rhombohedral AgPuF6 (space group R-3) by r2SCAN+U → magnetisation 0.24 T
cubic Tl4Pa3NbO12 (space group Im-3m) by DFT-r2SCAN → field gradient Vzz (Tl) -2.69 ×10²¹ V/m², field gradient's asymmetry (Tl) 0.00, field gradient Vzz (Pa) 11.1 ×10²¹ V/m², field gradient's asymmetry (Pa) 0.00, field gradient Vzz (Nb) 0.00 ×10²¹ V/m²
monoclinic BiWO4F (space group C2/m) by DFT-r2SCAN → electrons per atom (filled shells, Bi 6s) 1.8, band centre from the valence band top (filled shells, Bi 6s) -7.18 eV, electrons per atom (filled shells, Bi 6p) 1.0, band centre from the valence band top (filled shells, Bi 6p) -4.01 eV, electrons per atom (filled shells, W 5d) 3.2, band centre from the valence band top (filled shells, W 5d) -3.69 eV
tetragonal Sc6Ga2CO (space group P4/mmm) by DFT-r2SCAN → unscreened plasma energy of free electrons 2.76 eV, least unscreened plasma energy over polarisations 2.70 eV, lowest plasmon 13.88 eV, sunlight absorbed by an opaque piece 52 %, daylight through a 10 nm film 21 %, width of hyperbolic range 0.00 eV
monoclinic Cs5NpS6 (space group C2/m) by r2SCAN shifted to the HSE06 gap + SOC → computed onset above band gap 0.04 eV, onset of direct absorption at 10 per μm 2.40 eV, direct absorption at 589 nm 1.3 per μm, efficiency of an ideal solar cell 0.5 μm thick by direct absorption 24.8 %
La6AgIn (space group I4/mmm) by DFT-r2SCAN (remark: metallic, and in good metals electrons carry most of the heat) → bulk over shear modulus 2.17, longitudinal sound speed 2.99 km/s, transverse sound speed 1.60 km/s, mean sound speed 1.78 km/s, Debye temperature 166 K, minimum lattice thermal conductivity 0.34 W/(m K)
orthorhombic TmCuS2 (space group Pnma) by DFT-r2SCAN → elastic constant (C11) 119 GPa, elastic constant (C12) 49.6 GPa, elastic constant (C13) 63.1 GPa, elastic constant (C22) 142 GPa, elastic constant (C23) 51.7 GPa, elastic constant (C33) 144 GPa
orthorhombic Zr5Nb (space group Cmmm) by DFT-r2SCAN → states at the Fermi level per eV per atom of its element (Zr 4d) 1.26, states at the Fermi level per eV per atom of its element (Nb 4d) 1.72
monoclinic Gd(OH)2Cl (space group P2_1/m) by DFT-r2SCAN → Curie Weiss temperature -2.2 K
tetragonal ScZrFeNi (space group P4mm) by DFT-r2SCAN → plasma frequency 4.78 eV, rms Fermi velocity 5.03 ×10⁵ m/s, resistivity times mean free path 11.4 ×10⁻¹⁶ Ω m², lowest plasma frequency 4.43 eV, highest plasma frequency 4.95 eV, resistivity times mean free path along best axis 10.4 ×10⁻¹⁶ Ω m²
orthorhombic Sr2ZnBi2 (space group Cmc2_1) by r2SCAN+rVV10 → electrons per atom (filled shells, Zn 3d) 10, band centre from the valence band top (filled shells, Zn 3d) -7.36 eV, electrons per atom (filled shells, Bi 6s) 1.8, band centre from the valence band top (filled shells, Bi 6s) -10.59 eV, electrons per atom (filled shells, Bi 6p) 4.8, band centre from the valence band top (filled shells, Bi 6p) -1.82 eV
K5Np2F12 (space group C2/m) by DFT-r2SCAN → magnetisation 0.23 T, spin polarisation at Fermi level 100 %
orthorhombic Cu2InVSe4 (space group Ama2) by DFT-r2SCAN → field gradient Vzz (In) -4.16 ×10²¹ V/m², field gradient's asymmetry (In) 0.13, quadrupole coupling size (In) 77.6 MHz, highest NQR line (In) 12.9 MHz, field gradient Vzz (V) -1.15 ×10²¹ V/m², field gradient's asymmetry (V) 0.88
trigonal MgTc2O8 (space group P-3m1) by r2SCAN+rVV10 → nearest neighbours (Tc–O) 1.69 Å, nearest neighbours (Mg–O) 2.05 Å
monoclinic VH2P3O10 (space group P2_1/c) by r2SCAN+U → electrons per atom (filled shells, O 2p) 4.9, band centre from the valence band top (filled shells, O 2p) -4.81 eV
tetragonal Sr2BiF2 (space group I4/mmm) by DFT-r2SCAN → field gradient Vzz (Sr) -0.44 ×10²¹ V/m², field gradient's asymmetry (Sr) 0.00, quadrupole coupling size (Sr) 3.27 MHz, highest NQR line (Sr) 0.545 MHz, field gradient Vzz (Bi) -75.7 ×10²¹ V/m², field gradient's asymmetry (Bi) 0.00